TlNa (Fd3̄m), +2% biaxial strain in the (110) plane by r²SCAN => mean density of states in a window of roughly ±0.2 eV centred on E_F 0.350 states/eV per atom, Fermi velocity averaged over the Fermi surface 6.493 10⁵ m/s
Ga₂InN₂As (P3m1), -3% biaxial strain in the (11-20) plane, other dimensions held by PBEsol => mean density of states in a window of roughly ±0.2 eV centred on E_F 0.108 states/eV per atom, strain energy per atom 25.91 meV per atom, average of the two in-plane principal stresses (tension taken as positive) -9.077 GPa